DFT results

ωB97M-V/SMD//B3LYP-D4 with no outer waters run on the aqueous conversion of [Al(C2H5O7P2)(OH)(H2O)3]⁻ (octahedral, singlet, ligand bound by 2 phosphoryl O, protonated at alcohol O and phosphoryl O) to [Al(C2H6O7P2)(OH)2(H2O)2]⁻ (octahedral, singlet, ligand bound by 2 phosphoryl O, protonated at alcohol O and phosphoryl O ×2), balanced by liquid water; ligand, in any protonation state: 1-hydroxyethane-1,1-diphosphonate (remark: not checked against measurements) finished: standard Gibbs energy change at 25 °C = 2.8 kJ mol⁻¹
r²SCAN-D4/SMD//B3LYP-D4 with no outer waters run on aqueous conversion of [Zn(HS)(H2O)4]⁺ (distorted trigonal bipyramidal, singlet) to [Zn(HS)(H2O)3]⁺ (tetrahedral, singlet), balanced by liquid water; ligand, in any protonation state: sulfide (remark: not checked against measurements) finished: standard Gibbs energy change at 25 °C = 2.9 kJ mol⁻¹
LC-ωPBE-D3(BJ)/SMD//B3LYP-D4 with no outer waters run on aqueous conversion of [La(C2H3O2)(H2O)8]²⁺ (tricapped trigonal prismatic, singlet, ligand bound by 1 carboxyl O) to [La(C2H3O2)(H2O)7]²⁺ (dodecahedral, singlet, ligand bound by 1 carboxyl O), balanced by liquid water; ligand, in any protonation state: acetate (remark: not checked against measurements) finished: standard Gibbs energy change at 25 °C = -0.1 kJ mol⁻¹
PBE0-D3(BJ)/SMD//B3LYP-D4 with no outer waters run on the aqueous conversion of [Al(C4H2O4)(H2O)4]⁺ (octahedral, singlet, ligand bound by 2 carboxyl O) to [Al(C4H2O4)(H2O)5]⁺ (octahedral, singlet, ligand bound by 1 carboxyl O), balanced by liquid water; ligand, in any protonation state: maleate (remark: not checked against measurements) finished: standard Gibbs energy change at 25 °C = 7.5 kJ mol⁻¹